r2SCAN+rVV10 gives the reaction O-H* + O-AlMe2* → (O)2AlMe* + CH4 (later ligand exchange; following O-H* + AlMe3 → O-AlMe2* + CH4; the grafted Al is bonded to one O and one OH of the surface) on hydroxylated m-HfO₂(-111) surface with 2.3 nm⁻² terminal and 2.3 nm⁻² bridging OH (1.31 nm² cell) a position of the slab's highest filled level on the vacuum scale prior to the reaction step of -6.57 eV, a slab ε_LUMO referenced to the vacuum level (before reaction) of -2.20 eV and a Δμz per cell at the TS relative to the surface before reaction (z along the outward normal) of 0.11 e Å.
r2SCAN+rVV10 gives the reaction Ge-O-H* + SiCl4 → Ge-O-SiCl3* + HCl (next cycle's ligand exchange; following O-H* + GeCl4 → O-GeCl3* + HCl and then O-GeCl3* + H2O → O-GeCl2(OH)* + HCl and then O-GeCl2(OH)* + H2O → O-GeCl(OH)2* + HCl and then O-GeCl(OH)2* + H2O → O-Ge(OH)3* + HCl; the grafted Ge is bonded to one O of the surface) on α-cristobalite SiO₂(101) with a single-silanol density of 4.9 nm⁻² (1.63 nm² cell) a position of the slab's highest filled level on the vacuum scale prior to the reaction step of -8.07 eV, a slab ε_LUMO referenced to the vacuum level (before reaction) of -1.60 eV, a highest occupied level of the slab relative to the vacuum level after the reaction and removal of any gaseous product of -8.21 eV and a slab LUMO energy relative to vacuum after the reaction step (any gaseous product removed) of -2.00 eV.
r2SCAN+rVV10 gives the etch step (*Ge)2GeF2 + F2(g) → (*Ge)GeF3 + *GeF (F2 breaking the Ge-Ge back bond; once the site has reacted with 1 HF) on Ge(111) surface with each topmost Ge atom bonded to one H atom (1.25 nm² cell) (remark: its k-points omit Γ, so the gap may be too wide) a vacuum-referenced highest occupied eigenvalue of the slab prior to the step of -5.20 eV and a position of the slab's lowest empty level prior to reaction, with the vacuum level set to zero of -3.65 eV.
r2SCAN+rVV10 gives the etch step *Al + *OH + HF(g) + NH3(g) → *Al-F + H2O(g) + NH3(g) (HF turning OH into H2O, with NH3 as the proton's relay) on OH- and H-covered (10-10) face of AlN (one OH on each topmost aluminum, one H on each topmost nitrogen) (0.93 nm² cell) (remark: the surface is metastable, as it has a lower form) a vacuum-referenced highest occupied eigenvalue of the slab prior to the step of -6.95 eV, a position of the slab's lowest empty level prior to reaction, with the vacuum level set to zero of -1.85 eV, a highest occupied energy level of the slab relative to vacuum after the reaction step and removal of any gaseous product of -7.17 eV and a lowest unoccupied energy level of the slab relative to vacuum after the reaction step and removal of any gaseous product of -2.06 eV.
r2SCAN+rVV10 predicts that the reaction Ti(OiPr)4 → Ti(OiPr)3* + OiPr* (dissociative adsorption) on bare monoclinic ZrO₂(-111) (1.33 nm² cell) has a position of the slab's highest filled level on the vacuum scale prior to the reaction step of -6.88 eV, a slab ε_LUMO referenced to the vacuum level (before reaction) of -2.72 eV and a change in the supercell dipole normal to the surface (positive outward), products adsorbed vs. before the step of 0.65 e Å.
r2SCAN+rVV10 gives the etch step (*N)SiF3 + H(g) → *N• + SiHF3(g) (H• breaking the last Si-N back bond, from the Si side; once the site has reacted with 2 HF) on β-Si3N4(0001) with 6.0 NH2 and 6.0 NH per nm² (1.50 nm² cell) a vacuum-referenced highest occupied eigenvalue of the slab prior to the step of -4.72 eV, a position of the slab's lowest empty level prior to reaction, with the vacuum level set to zero of -0.74 eV, a highest occupied energy level of the slab relative to vacuum after the reaction step and removal of any gaseous product of -4.35 eV and a lowest unoccupied energy level of the slab relative to vacuum after the reaction step and removal of any gaseous product of -3.46 eV.
r2SCAN+rVV10 gives the etch step H(g) → H (on the site's neighbour Si), with the surface's Ge-Si parted (the first reaction of H• near the Si-Si back bond of (*GeF)(*Si)2SiF) on (100) surface of Si₀.₅Ge₀.₅ in the 2×1 reconstruction with one F at each end of every dimer (near the site: one Si that starts bonded to Si at 2.35, Ge at 2.40, Ge at 2.40 and Ge at 2.40 Å, 1.22 nm² cell) (remark: its k-points omit Γ, so the gap may be too wide; one random arrangement of the alloy) a vacuum-referenced highest occupied eigenvalue of the slab prior to the step of -7.05 eV and a position of the slab's lowest empty level prior to reaction, with the vacuum level set to zero of -5.64 eV.
r2SCAN+rVV10 predicts that the etch step (*Si)2(*SiH)SnH + HCl(g) → (*Si)(*SiH)SnHCl + *SiH (HCl breaking the Sn-Si back bond; Sn in place of the reacting Si atom) on Si(100)-2×1 with the dangling bond of every dimer atom saturated by one H (1.18 nm² cell) (remark: its k-points omit Γ, so the gap may be too wide) has a vacuum-referenced highest occupied eigenvalue of the slab prior to the step of -5.16 eV, a position of the slab's lowest empty level prior to reaction, with the vacuum level set to zero of -3.50 eV, a highest occupied energy level of the slab relative to vacuum after the reaction step and removal of any gaseous product of -5.62 eV and a lowest unoccupied energy level of the slab relative to vacuum after the reaction step and removal of any gaseous product of -3.87 eV.